Calculated properties

Al(C2H5)Cl2 adsorbate on the Al/Ru-terminated RuAl(110) facet by r²SCAN+rVV10//rev-vdW-DF2 (remark: the same calculation in rev-vdW-DF2 missed its lab check; the slab's lower magnetic state isn't used) → adsorption energy, with more negative values meaning stronger binding -2.69 eV, formation energy w.r.t. Al(s) + CH4(g) + HCl(g) + H2(g) -3.36 eV
dysprosium oxide (Dy2O3) (space group Ia-3, no. 206), substitutional Pb impurity at the Dy site, on the 8a site with 6 O neighbours at a mean 2.28 Å by r²SCAN → shortest Pb–O bond length, q = +1 2.21 Å, displacement of Pb from the lattice site in charge state +1 0.00 Å, shortest Pb–O bond length, q = -2 2.52 Å, displacement of Pb from the lattice site in charge state -2 0.30 Å
Ga(OH)2(H2O)–AsH2 + H3O⁺(aq) (Ga–As acid hydrolysis, GaAs cluster model), 1 further explicit water, etchant at 1 mol/L, hydrolysis by ωB97M-V/SMD//B3LYP-D4 (remark: this method missed its lab check; includes the metal's uptake of water; the metal may hold too few waters; with so few waters the separated reactants lie too high, so the etchant seems too reactive) → ΔG of the product complex vs. separated reactants (25 °C) -10.3 kJ/mol
zincblende indium antimonide, substitutional Nb impurity at the In site by r²SCAN+rVV10 with HSE06 band edges (remark: a lower state may be missing; a charge may not be stable; this method missed its lab check) → max. stable charge state q 1 e
gaseous CFClI2, name: chlorofluorodiiodomethane by binary-encounter-Bethe (BEB) theory on Hartree-Fock orbitals with an ωB97M-V threshold (remark: this method missed its lab check) → peak electron-impact total ionization cross section (TICS) 15.0 Å²
(100) germanium with a 2×1 dimer reconstruction and every dimer atom singly H-terminated, etch step (*Ge)Ge(OH)3 + H2O(g) + NH3(g) → *GeH + Ge(OH)4(g) + NH3(g) (H2O breaking the last Ge-Ge back bond, with NH3 as the proton's relay; once the site has reacted with 2 H2O), 1.28 nm² cell by r²SCAN+rVV10 (remark: may include the relief of strain in an etched pit) → change in outward dipole moment per cell after the reaction step and removal of any gaseous product, relative to the surface before the step -0.03 e Å
SiH3Cl adsorbed on the CH3-precovered Si-terminated TaSi2(10-12) surface (7.9 CH3/nm²), 1.53 nm² cell by rev-vdW-DF2 (remark: this method missed its lab check on clean surfaces; the surface itself rearranges; an adsorbed state may be short-lived; it may split as it lands; the layer has a lower arrangement that the search missed) → adsorption energy, with more negative values meaning stronger binding -0.39 eV, change in E_ads with respect to the pristine surface (positive = less strongly bound) 0.57 eV
β-ZrF4(-111), reaction Zr* + 4 F* + 3 SiI4(g) → Zr vacancy + ZrFI3(g) + 3 SiFI3(g) at a top Zr atom (originally bonded to 6 F), 1.80 nm² cell by r²SCAN+rVV10 (remark: this method missed its lab check on which materials etch) → ΔE_rxn per atom removed (overall reaction) 1.91 eV
Si(110), with one H on each top Si atom, after adsorbing 3.2 HCl per nm², removal of one surface atom as SiCl4(g), 1.25 nm² cell by HSE06//r²SCAN+rVV10 (remark: not checked against measurements; a rebuilt layer, which a real surface needn't reach; an upper bound) → removal energy of the most easily removed site found, with surface species providing any ligands -0.03 eV
In-Ga-O in the amorphous phase (In:Ga at. ratio 1:2), In atom (bonded to 5 O at 2.05 to 2.22 Å), defect-free, quenched sample 4 by r²SCAN with semicore states (remark: such values missed their lab check, which had only other elements; a learned potential made the glass) → nuclear quadrupole interaction constant C_Q(¹¹⁵In) -201 MHz
antiferrodistortive strontium titanate, substitutional Rh impurity at the Ti site, charge +1, spin 1, about C1 symmetry, nucleus: O with 1 Rh at 1.95 Å, 1 Ti at 2.02 Å and 3 Sr at 2.69 to 2.77 Å, 1.95 Å from the atom with the most spin, mean of 2 alike by HSE (remark: some of the distortion may be the host's own) → isotropic ¹⁷O hyperfine constant A_iso -1.83 MHz, axial component of the ¹⁷O hyperfine tensor, (A∥ − A_iso)/2 -5.27 MHz, nuclear quadrupole coupling constant of ¹⁷O -6.83 MHz, quadrupole asymmetry parameter 0.29, net spin within the atom's Voronoi cell 0.046 electrons, integrated s spin density inside the atomic PAW sphere 0.001 electrons
Sb substituting for Si at the coincidence interface of C54 TiSi2(001) with bcc Ta(110), one solute atom per 1.18 nm², matched at 6:15 surface cells, rotated by 10.7°, Ta strained by 1.6% and 0.2%, with a the shortest axis and c the longest by r²SCAN (remark: not checked against measurements; an idealized interface, with no sites tried inside the Ta; the conductor would break within itself first) → free-surface segregation energy from a substitutional site in bulk TiSi2 (negative if bound), solute on the TiSi2 fracture surface -1.77 eV
silver (Ag) (space group Fm-3m, no. 225), free-standing 0.71 nm thick (111) film, 3 atomic layers, with 6.9 O atoms/nm² adsorbed in an ordered layer on the top face by RPBE on rescaled r²SCAN geometries (remark: this method missed its lab check on elements' work functions) → average work function of the top and bottom surfaces 5.32 eV
InGaZnO4 (space group P2/m), N on O's site next to a vacancy of In, Ga and Zn ordered in rows, charge +1, spin 1/2, on the In site with 6 O at a mean 2.19 Å and the O site with 1 Ga and 3 In at a mean 2.15 Å, about C1 symmetry, nucleus: Zn with 4 O at 1.93 to 2.16 Å, 3.84 Å from the atom with the most spin by PBEsol on HSE06 geometries (remark: the isotropic part lacks core polarization) → isotropic hyperfine coupling constant of ⁶⁷Zn 4.42 MHz, b(⁶⁷Zn) (hyperfine convention A∥ = a + 2b) 0.34 MHz
additional bismuth atom in the amorphous La2O3 matrix, charge +3, Fermi level at mid-gap, mean over cells' lowest sites by DD-PBE0 on r²SCAN geometries (remark: not checked against measurements; a learned potential made the glass; the glass settled further in some cells; this method may prefer other sites) → insertion energy relative to an isolated Bi atom -2.13 eV
a-In–Ga–Zn–O with cation ratio In:Ga:Zn = 10:1:1, O atom (neighbours Ga at 2.03 Å (which has 5 O), In at 2.07 Å (4 O), In at 2.10 Å (5 O), In at 2.29 Å (6 O); 3.58 Å from the defect) at an O vacancy holding one H (charge 0; as H on metal; the missing O was bonded to 4 In; nearest metals In at 1.9 Å, In at 2.0 Å, In at 2.5 Å, In at 2.9 Å and In at 4.1 Å) by HSE06 on r²SCAN geometries (remark: not checked against measurements; a learned potential made the glass; it may ionize in a larger cell; this form is never the stable one in HSE06) → isotropic ¹⁷O hyperfine constant a_iso -36.8 MHz, ¹⁷O HFC tensor principal value of least magnitude -28.2 MHz, ¹⁷O HFC tensor principal value of intermediate magnitude -28.6 MHz, principal ¹⁷O HFCC (largest in magnitude) -53.6 MHz